{"compound": "reaction SiF* + H* → HF* + Si* on Si-terminated ZrSi2(021) (axes c < a < b)", "method": "optB88-vdW//rev-vdW-DF2", "remark": "the same calculation in rev-vdW-DF2 missed its lab check", "E_act vs. separately adsorbed reactants [eV]": 2.42}
{"compound": "amorphous oxide with a metal composition of In:Ga:Zn = 5:1:6", "system": "Zn atom (bonded to 4 O; to 5 O without the defect; 2.53 Å from the defect) at an O vacancy (charge +2; the missing O was bonded to 4 Zn; nearest metals Zn at 2.5 Å, Zn at 2.6 Å, Zn at 2.6 Å, Zn at 2.9 Å and Zn at 3.0 Å)", "method": "r2SCAN", "remark": "not checked against measurements; a learned potential made the glass; without the cell's charged background, about 0.2 eV higher per unit of positive charge; with the core hole its sign may differ", "Zn 1s binding energy shift without final-state effects, relative to the Zn average in the defect-free film [eV]": 0.40, "initial-state chemical shift of the Zn 1s XPS binding energy from the same atom's defect-free value [eV]": 0.42}
{"compound": "cubic Y2O3", "space_group": "Ia-3", "system": "Ca on Y's site next to Hf on Y's site, charge +1, spin 1/2, on the Y site with 6 O at a mean 2.28 Å and the Y site with 6 O at a mean 2.28 Å, about C1 symmetry, nucleus: O with 4 Y at 2.26 to 2.35 Å, 2.83 Å from the atom with the most spin", "method": "HSE06", "p contribution to the site's PAW-sphere spin magnetisation [electrons]": 0.062}
{"compound": "α-alumina", "system": "Ge_Al-Ge_Al pair, charge +1, spin 1/2, about C3 symmetry, nucleus: Al with 6 O at 1.83 to 2.00 Å, 3.4 Å from the atom with the most spin, mean of 3 alike", "method": "HSE06", "remark": "this charge is never the stable one", "integrated spin magnetization in the atom's Voronoi volume [electrons]": 0.002, "p contribution to the site's PAW-sphere spin magnetisation [electrons]": 0.001, "d contribution to the site's PAW-sphere spin magnetisation [electrons]": 0.001}
{"compound": "initially clean buckled-dimer Si(100)-p(2×2) with 8.5 F atoms added per nm²", "system": "one impact of a neutral 25 eV Ar atom, incident at 90° to the surface plane, undeflected path 0.78 Å from F and 0.24 Å from Si, respectively 1.4 Å above and 0.1 Å below the highest host atom, depth positive below that atom, target temperature 0 K", "method": "r²SCAN molecular dynamics", "remark": "one trajectory, not a mean", "projectile depth position (t = 1.2 fs) [Å]": -4.58, "projectile depth position (t = 7.1 fs) [Å]": -3.93, "projectile depth position (t = 13 fs) [Å]": -3.28, "projectile depth position (t = 20.4 fs) [Å]": -2.57, "projectile depth position (t = 29.6 fs) [Å]": -1.97, "projectile depth position (t = 41.1 fs) [Å]": -1.42}
{"compound": "the aqueous conversion of [Bi(SO4)2(H2O)6]⁻ (distorted dodecahedral, singlet, ligand bound by 2 sulfuryl O) to [Bi(SO4)2(H2O)4]⁻ (pentagonal bipyramidal, singlet, ligand bound by 3 sulfuryl O)", "system": "balanced by liquid water; ligand, in any protonation state: sulfate", "method": "r²SCAN-D4/SMD//B3LYP-D4 with no outer waters", "remark": "not checked against measurements", "standard Gibbs energy difference (products − reactants) at 25 °C [kJ mol⁻¹]": 7.2}
{"compound": "the reaction Ru(C2H5)Cp(CO)2* → Ru(C2H5)(CO)2* + (Cp)* on Ru(10-15) precovered with 8.9 CO per nm²", "system": "1.69 nm² cell", "method": "harmonic transition-state theory on RPBE//rev-vdW-DF2", "remark": "the barrier may be far too high, as the path may not begin at the reactant's lowest pose; any barrier to entering the layer is left out; DFT didn't follow the whole path; may be too fast, as any rise to the separated fragments isn't counted", "log10 of the reactive uptake coefficient at 300 °C, excluding site blocking by the layer": -42.7}
{"compound": "amorphous In-Ga oxide (In:Ga = 1:5)", "system": "O atom (neighbours Ga at 1.87 Å (which has 3 O), Ga at 1.89 Å (5 O), In at 2.03 Å (5 O); 2.7 Å from the defect) at an O vacancy holding two H (charge 0; as two H on metals; the missing O was bonded to 3 Ga; nearest metals Ga at 1.9 Å, Ga at 1.9 Å, Ga at 2.1 Å, Ga at 3.1 Å and Ga at 3.6 Å)", "method": "HSE06 on r²SCAN geometries", "remark": "such values missed their lab check; a learned potential made the glass", "C_Q(¹⁷O) [MHz]": 5.02, "asymmetry parameter η of the electric field gradient tensor": 0.82}
{"compound": "gas-phase dissociative ionization e⁻ + Ga(OH)(Me-amd)2 → Ga(OH)(Me-amd) + Me-amd⁺ (rearranged) + 2 e⁻", "system": "Me-amd: N,N'-dimethylacetamidinato", "method": "B2GP-PLYP-D3(BJ)//ωB97X-D3(BJ)", "remark": "not checked against measurements", "reaction threshold energy from thermochemistry at 0 K [eV]": 11.99}
{"compound": "surface reaction Ru(CO)5(ad) → Ru(CO)4(ad) + CO(ad) on Al-terminated RuAl(100) after deposition of 14.9 Al atoms/nm²", "system": "surface cell area 1.61 nm²", "method": "rev-vdW-DF2", "remark": "this method missed its lab check on clean surfaces' barriers; the surface itself rearranges; the layer is metastable; further bonds break past the saddle", "ETS relative to the gas-phase reactant [eV]": -2.20, "TS energy shift, covered minus clean surface, gas-referenced [eV]": -0.30}
{"compound": "zinc-blende GaAs", "space_group": "F-43m", "system": "Ga on As's site next to Ga on As's site, charge -1, spin 1/2, about C1 symmetry, nucleus: Ga with 4 Ga at 2.37 to 2.53 Å, part of the defect, 3.59 Å from the atom with the most spin", "method": "PBEsol on HSE06 geometries", "remark": "sensitive to the k-mesh; rough, as it's sensitive to the k-mesh; the isotropic part lacks core polarization", "A_iso(⁶⁹Ga) [MHz]": 2.59, "Ga-69 dipolar hyperfine constant A_dip (A∥ = A_iso + 2A_dip) [MHz]": 8.63}
{"compound": "reaction Mo(cyclo[CCHCHCHCH])(Cp)* → Mo(Cp)* + cyclo[CCHCHCHCH]* on Si-terminated Mo5Si3(110)", "method": "harmonic transition-state theory on rev-vdW-DF2", "remark": "this method missed its lab check on barriers", "log10 of the forward rate coefficient in s⁻¹ at 200 °C": 4.2, "log10 of the forward rate coefficient in s⁻¹ at 300 °C": 5.7, "log10 of the forward rate coefficient in s⁻¹ at 400 °C": 6.8, "log10(k_rev/s⁻¹) at 300 °C, per site at unit coverages": 4.9}
{"compound": "gas-phase reaction of Mo(CH2CHCHCH2)2 with CH4 giving the oxidative-addition product MoH(CH2CHCHCH2)2(CH3)", "method": "PW6B95-D3(BJ)//ωB97X-D3(BJ)", "remark": "the same calculation in ωB97M-V missed its lab check on activation energies", "H(TS) − H(separated reactants) at 298 K on the triplet (S = 1) surface [kJ mol⁻¹]": 107.8}
{"compound": "zinc blende ZnO doped with Si on 4.17% of cation sites, charge-compensated by cation vacancies on 4.17% of cation sites", "system": "zero external stress, random alloy modelled by one Zn44Si2O48 SQS", "method": "PBEsol", "remark": "not checked against measurements", "ΔE relative to wurtzite [meV per formula unit]": 15.4}
{"compound": "subsurface S_i at the Ni-terminated δ-Ni2Si(100) surface", "system": "b<a<c axes, S at 1.9 atoms per nm², lowest-energy site in the 2.15–4.3 Å depth range", "method": "BEEF-vdW on rescaled rev-vdW-DF2 geometries", "remark": "the same calculation in rev-vdW-DF2 missed its lab check on pure metals; a host atom moved far off its site; metastable, as a structure with a displaced host atom lies over 1 eV lower", "energy difference ΔE with respect to S at the surface adsorption site [eV]": 5.46}
{"compound": "zinc-blende InP", "space_group": "F-43m", "system": "interstitial S, in the lowest form on its migration path", "method": "HSE06", "remark": "the same calculation in r2SCAN missed its lab check", "defect relaxation volume for q = 0 [Å3]": 21.9}